{"formula": "N2 adsorbed on the clean Cu(100) surface", "case": "coverage 0.99 × 10¹⁴ cm⁻², molecular state", "xc": "r²SCAN+rVV10", "remark": "this method missed its lab check", "adsorption energy, negative when adsorption is favourable [eV]": -0.27}
{"formula": "TiN(111) with Ti termination, clean", "case": "etch step CH3F(g) → CH3 (on 3 Ti) + F (on 3 Ti) (CH3F breaking its C-F bond), surface area of 0.93 nm² per cell", "xc": "rev-vdW-DF2//r²SCAN+rVV10", "remark": "not checked against measurements; its electronic state is in doubt; r2SCAN+rVV10's magnetism here may be an artefact", "Ea from the adsorbed state [eV]": 0.17, "ETS − E_separated reactants [eV]": -0.25, "activation energy of the reverse reaction [eV]": 4.25}
{"formula": "an antiparallel bilayer of GaSe-type AlTe in AbbA BaaB stacking", "case": "sites lettered from the bottom, anions in capitals", "xc": "optB86b-vdW", "remark": "not checked against measurements", "interlayer shear phonon frequency with the layers treated as rigid [cm⁻¹]": 13.0, "wavenumber of the rigid-layer breathing mode [cm⁻¹]": 25.0}
{"formula": "the aqueous cleavage of the Mo-O bond of MoO2(OH)-OMoO2OH (a cluster model of MoO3) by acid hydrolysis with H3O⁺", "case": "1 further explicit water, etchant at 1 mol/L, hydrolysis", "xc": "ωB97M-V/SMD//B3LYP-D4", "remark": "this method missed its lab check; the change with temperature is unreliable; rough, as its top isn't a saddle; the metal has fewer neighbors than in many solids, so may react far more easily than its film; the metal may hold too few waters; with so few waters the barrier may be far off; ωB97M-V's barriers on metals are below measured ones; forms with a further bridge, which can be much lower, were left out", "free energy of activation ΔG_act (80 °C, max. rise from reactants or any prior minimum) [kJ mol⁻¹]": 63.9, "log10 of the pseudo-first-order Eyring rate constant per bond in s⁻¹ at 80 °C and 1 mol/L etchant": 3.4, "free energy of activation ΔG_act (160 °C, max. rise from reactants or any prior minimum) [kJ mol⁻¹]": 78.1, "log10 of the pseudo-first-order Eyring rate constant per bond in s⁻¹ at 160 °C and 1 mol/L etchant": 3.5}
{"formula": "interstitial H in amorphous In2O3", "case": "mean over sites", "xc": "HSE06 (relaxed in HSE06) + transition-state theory with r²SCAN prefactors", "remark": "a learned potential made the glass; not checked against measurements; in r2SCAN it would probably ionise first at some sites; a larger cell would probably lower r2SCAN's barrier at some sites", "log10(k/s⁻¹) of the lowest-barrier metal-to-metal H hop at 100 °C, q = -1": 3.6, "log10(k/s⁻¹) of the lowest-barrier metal-to-metal H hop at 250 °C, q = -1": 6.3, "log10(k/s⁻¹) of the lowest-barrier metal-to-metal H hop at 400 °C, q = -1": 7.8}
{"formula": "Ni", "sg": "Fm-3m", "case": "in tension along [211], other stresses relaxed", "xc": "GGA-PBEsol", "remark": "past the first instability in PBEsol", "minimum acoustic wave modulus ρv_min² (10% strain in tension) [GPa]": -1.2, "minimum acoustic wave modulus ρv_min² (12.5% strain in tension) [GPa]": -15.2, "minimum acoustic wave modulus ρv_min² (15% strain in tension) [GPa]": -25.9}
{"formula": "pristine GaAs(110)", "case": "recoil ejection of As from the surface, one run with a 10.06 eV kick on the outermost As, 3-fold As-Ga bonded to the surface, 50° from the outward normal at a random open azimuth, 1.35 nm² surface cell at 0 K", "xc": "r²SCAN molecular dynamics", "net upward shift of the arsenic atom 15.84 fs into the trajectory [angstrom]": 0.51, "net upward shift of the arsenic atom 32.37 fs into the trajectory [angstrom]": 1.04, "net upward shift of the arsenic atom 48.48 fs into the trajectory [angstrom]": 1.53, "net upward shift of the arsenic atom 65.7 fs into the trajectory [angstrom]": 2.00, "net upward shift of the arsenic atom 86.68 fs into the trajectory [angstrom]": 2.51, "net upward shift of the arsenic atom 112.17 fs into the trajectory [angstrom]": 3.03}
{"formula": "GaN(10-10) passivated with one NH2 group on every outermost Ga and one H atom on every outermost N", "case": "band of the Ga-N stretch of NH bonded to Ga and Hf (mixed with the Ga-N stretch of NH2 bonded to Ga and Hf; one mode per cell) at the reacting site after the step N-H* + HfCl4 → N-HfCl3* + HCl, in-plane cell area of 1.0 nm²", "xc": "GGA-PBEsol", "remark": "not checked against measurements; the product may have lower forms", "infrared intensity per cell for polarization perpendicular to the surface [km/mol]": 0.8}
{"formula": "otherwise clean Si0.5Ge0.5(001)(2×1) of an unrelaxed epilayer lattice-locked to silicon, −2.0% biaxial strain", "case": "reaction PH* → P* + H* (decomposition of an adsorbed fragment; the group's H moves to a surface Si atom that is two bonds from its site) bridging the two atoms of one dimer (Si and Si), A = 2.36 nm² per surface cell", "xc": "HSE06-D3(BJ)//r²SCAN+rVV10", "remark": "r2SCAN+rVV10 missed its lab check on barriers; one random arrangement of the alloy", "Ea [eV]": 1.03, "activation energy of the reverse reaction [eV]": 0.83}
{"formula": "near-interface Ga_Hf in an a-HfO2/a-In3GaZn2O8 stack", "case": "interface 2, depth 2.0 Å into a-HfO2, 7 oxygen neighbors", "xc": "TASK", "remark": "one site in one model; one charge is only metastable; the same calculation in HSE06 missed its lab check", "(0/-1) charge transition level above the a-In3GaZn2O8 VBM [eV]": -0.11}
{"formula": "ruthenium(0001) carrying a quarter monolayer of oxygen in hcp hollows, (2×2)", "case": "band of the skeletal bend at N bonded to two C, Hf and Ru (one mode per cell) at the reacting site after the step Hf(NMe2)4 → Hf(NMe2)3* + NMe2*, in-plane cell area of 1.0 nm²", "xc": "r²SCAN+rVV10", "remark": "the product may have lower forms", "relative contribution of the named vibration to the band [%]": 50}
{"formula": "shorted thin-film capacitor of wurtzite-structured Zn0.67Mg0.33O(0001) with Al-terminated RuAl(001) as top and bottom electrodes", "case": "8-cation-layer monodomain film, minority cations ordered in zigzag chains, sharp interfaces, CsCl-structure RuAl electrodes strained to the film lattice", "xc": "LDA on r²SCAN+rVV10 geometries", "remark": "not checked against measurements; the electrode is strained by up to 5.9%; sensitive to the k-mesh; carriers spilled into the film in r2SCAN+rVV10, so barriers and fields reflect a pinned band edge, not the interface", "out-of-plane electric field Ez inside the film (negative if antiparallel to P) [MV/cm]": -1.6}
{"formula": "wurtzite AlN", "sg": "P63mc", "case": "Ga on Al's site next to Hf on Al's site, charge +1, atom: N with 2 Al at 1.90 Å, 1 Ga at 1.97 Å and 1 Hf at 2.04 Å, 2.0 Å from the defect", "xc": "PBEsol ΔSCF on r²SCAN geometries", "remark": "such values missed their lab check", "N 1s XPS chemical shift relative to the defect-free host [eV]": 0.76}
{"formula": "amorphous In-Ga-Zn oxide (In:Ga:Zn = 3:2:1)", "case": "Ga atom (bonded to 5 O; 3.38 Å from the defect) at an O vacancy (charge +2; the missing O was bonded to 3 In and 1 Zn; nearest metals In at 2.3 Å, In at 2.3 Å, Zn at 2.5 Å, In at 2.5 Å and Ga at 3.4 Å)", "xc": "HSE06 on r²SCAN geometries", "remark": "such values missed their lab check; a learned potential made the glass; includes a lasting rearrangement of the glass", "quadrupole interaction constant C_Q of the ⁷¹Ga nucleus [MHz]": -13.1}
{"formula": "gaseous CrO2HEt", "case": "name: ethylhydridodioxochromium", "xc": "G0W0@ωB97X-D3(BJ)//ωB97X-D3(BJ)", "remark": "not checked against measurements", "binding energy of occupied level 13, counted from the highest, with levels of like energy grouped [eV]": 21.4, "binding energy of occupied level 14, counted from the highest, with levels of like energy grouped [eV]": 25.8, "binding energy of occupied level 15, counted from the highest, with levels of like energy grouped [eV]": 27.8, "binding energy of occupied level 16, counted from the highest, with levels of like energy grouped [eV]": 28.4}
{"formula": "transfer of one chlorine atom from NiCl2* to the surface, leaving NiCl*, on Ni/Si-terminated NiSi(111) at an initial coverage of 7.8 Ni* per nm²", "case": "in-plane cell area 1.16 nm²", "xc": "r²SCAN+rVV10//rev-vdW-DF2", "remark": "this method puts whole depositions too far uphill; it may split as it lands", "energy change of the surface reaction, each species adsorbed on its own [eV]": -0.29}
{"formula": "Al(CH3)2Cl adsorbed on the Cl-precovered (8.6 nm⁻²), Al/Sc-terminated Al3Sc(111) surface", "case": "in-plane cell area 1.16 nm²", "xc": "r²SCAN+rVV10//rev-vdW-DF2", "remark": "the same calculation in rev-vdW-DF2 missed its lab check on clean surfaces; an adsorbed state may be short-lived", "surface binding energy of the adsorbate, Eb (negative if bound) [eV]": -0.40}
{"formula": "gaseous TeH(NEt2)", "case": "name: (diethylamido)hydridotellurium", "xc": "ωB97X-D3(BJ)", "Hirshfeld atomic charge of Te [e]": 0.12, "Hirshfeld charge on the terminal H atom bonded to the central Te [e]": -0.02, "stockholder (Hirshfeld) charge of the diethylamido ligand [e]": -0.10}
{"formula": "gas-phase ligand exchange Ti(N(CH3)2)3Cp + Si2H6 → TiH(N(CH3)2)2Cp + CH3N(CH3)SiH2SiH3", "xc": "PW6B95-D3(BJ)//ωB97X-D3(BJ)", "remark": "not checked against measurements", "enthalpy of the singlet transition state relative to the separated reactants at 298 K [kJ mol⁻¹]": 38.8}
{"formula": "α-AlF3(01-12) at its sixfold site", "case": "ligand transfer F* + Zn(CH3)2 → CH3* + ZnF(CH3), which hands CH3 to a top Al atom (originally bonded to 6 F), 1.92 nm² cell", "xc": "RPBE//r²SCAN+rVV10", "remark": "r2SCAN+rVV10 missed its lab check on barriers; a higher saddle may lie on the way; a lower path may exist; a more strongly bound state lies off this path; the barrier may be largely the molecule's release from another site; the saddle may be that of another motion", "overall barrier height with desorption, max(Ej − Ei) for state j after state i [eV]": 2.00}
{"formula": "initially bare Mo(211), after adsorbing 1.0 Br per nm²", "case": "removal of one surface atom as Mo(g), 0.97 nm² cell", "xc": "RPBE//r²SCAN+rVV10", "remark": "not checked against measurements; an upper bound; its electronic state is in doubt; r2SCAN+rVV10's magnetism here may be an artefact", "minimum removal energy over the sites sampled, any ligands coming from the surface [eV]": 6.67}
{"formula": "amorphous indium gallium zinc oxide with an atomic ratio of In:Ga:Zn = 1:2:1", "case": "Ga atom (bonded to 6 O; to 4 O without the defect; 3.71 Å from the defect) at an O vacancy holding two H (charge 0; as two H on metals; the missing O was bonded to 2 Ga and 1 Zn; nearest metals Ga at 1.7 Å, Zn at 2.6 Å, Ga at 2.6 Å, Ga at 3.1 Å and Ga at 3.1 Å)", "xc": "LAK on r²SCAN geometries", "remark": "such values missed their lab check; a learned potential made the glass; includes a lasting rearrangement of the glass", "quadrupole interaction constant C_Q of the ⁷¹Ga nucleus [MHz]": -30.0}
{"formula": "single Nb atom adsorbed on Zr(0001)", "xc": "GGA-PBEsol", "distance to the closest Zr atom at the energetically most favorable site [angstrom]": 2.58, "perpendicular height over the clean surface's highest atom, in the most favorable site [angstrom]": 1.79, "size of the adatom's Hirshfeld spin moment at its lowest-energy binding site [μB]": 1.10}
{"formula": "Si vacancy on the Si-terminated (101) surface of C11b WSi2", "case": "most stable termination, unreconstructed", "xc": "r²SCAN", "remark": "not checked against measurements; this ideal face wouldn't be stable in equilibrium", "Vineyard attempt frequency across [010] [THz]": 29, "magnitude of the imaginary mode frequency at the saddle point for the hop across [010] [THz]": 1.3}
{"formula": "gas-phase conversion of Si(CH3)4 to Si(CH3)3(OCH3) via protonolysis by CH3OH with release of CH4", "xc": "transition-state theory with Eckart tunneling on PBE0-D3(BJ)//ωB97X-D3(BJ)", "remark": "the same calculation in ωB97M-V missed its lab check on rates", "log₁₀ of the second-order rate constant (cm³ molecule⁻¹ s⁻¹) in the infinite-pressure limit at 100 °C": -39.4, "log₁₀ of the second-order rate constant (cm³ molecule⁻¹ s⁻¹) in the infinite-pressure limit at 200 °C": -34.0, "log₁₀ of the second-order rate constant (cm³ molecule⁻¹ s⁻¹) in the infinite-pressure limit at 300 °C": -30.5, "log₁₀ of the second-order rate constant (cm³ molecule⁻¹ s⁻¹) in the infinite-pressure limit at 400 °C": -27.9}
{"formula": "near-interfacial H_i defect in an a-HfO2/a-Al2O3 stack", "case": "site in a-HfO2 at 2.7 Å from interface no. 1, bound to 1 O in the +1 state and to 2 Hf in the -1 state, Fermi energy at the a-HfO2 valence band edge, vs. H2 molecules", "xc": "HISS", "remark": "one site in one model; not checked against measurements", "E_form(q = -1) [eV]": 4.64}
{"formula": "amorphous indium gallium oxide with an atomic In:Ga ratio of 1:1", "case": "Ga atom (bonded to 4 O; 2.56 Å from the defect) at interstitial H (charge -1; as a hydroxyl; nearest metals Ga at 2.3 Å, Ga at 2.6 Å, In at 2.6 Å, Ga at 2.6 Å and In at 2.7 Å)", "xc": "r²SCAN", "remark": "not checked against measurements; a learned potential made the glass; metals trap two of the electrons, and in HSE06 such forms are almost never as stable as charge +1; includes a lasting rearrangement of the glass; without the cell's charged background, about 0.2 eV higher per unit of positive charge; with the core hole its sign may differ", "initial-state Ga 1s core-level binding energy shift relative to the Ga average in the defect-free film [eV]": 0.23, "defect-induced initial-state shift in the Ga 1s binding energy of the same atom [eV]": 0.32}
{"formula": "beta-Ga2O3", "sg": "C2/m", "case": "Li on Ga's site, charge +1, spin 3/2, on the Ga site with 4 O at a mean 1.84 Å, about Cs symmetry, nucleus: Ga with 4 O at 1.83 to 1.86 Å, 5.33 Å from the atom with the most spin", "xc": "DD-PBE0 on HSE06 geometries", "remark": "the ground state is unsure; the isotropic part lacks core polarization", "⁶⁹Ga isotropic hyperfine coupling [MHz]": -12.2, "axial hyperfine coupling constant b of ⁶⁹Ga (with A∥ = a + 2b) [MHz]": 0.30}
{"formula": "alpha-aluminium oxide", "sg": "R-3c", "case": "pair made of N incorporated on the O sublattice and Si incorporated on the Al sublattice, charge -1, spin 1/2, about C1 symmetry, nucleus: N with 1 Si at 1.68 Å and 3 Al at 1.85 to 1.96 Å, part of the defect, 1.68 Å from the atom with the most spin", "xc": "HSE", "remark": "this charge is never the stable one", "site-projected net spin of p character (PAW sphere) [electrons]": 0.026}
{"formula": "the gas-phase ligand exchange SiBr4 + In(CH3)3 → SiBr3CH3 + In(CH3)2Br", "xc": "CCSD(T)//ωB97X-D3(BJ)", "remark": "not checked against measurements", "298 K reaction enthalpy [kJ mol⁻¹]": -115.6}
{"formula": "reaction Ir(MeCp)(cod)* → Ir(MeCp)* + cod* on Ir(211) precovered with 7.7 NH per nm²", "case": "1.82 nm² cell, cod: 1,5-cyclooctadiene", "xc": "rev-vdW-DF2", "remark": "this method missed its lab check on clean surfaces' barriers; DFT didn't follow the whole path; it binds differently on the clean surface; the clean surface's value is doubtful", "ΔΔE_TS (covered − clean, each vs. gas phase) [eV]": 4.18}
{"formula": "substitutional fluorine impurity (F_O) in an amorphous oxide of Ga and Zn in the atomic ratio 5:1", "case": "4-fold O site, pre-defect distances 1.90/1.92 Å to Ga and 2.01/2.12 Å to Zn", "xc": "HISS", "remark": "a learned potential made the glass; not checked against measurements; one site in one model; includes a lasting rearrangement of the glass", "Fermi level, counted upwards from the conduction band minimum, at which the ion takes two electrons and parts into a neutral O vacancy and a distant ion (charge +1) [eV]": -0.01}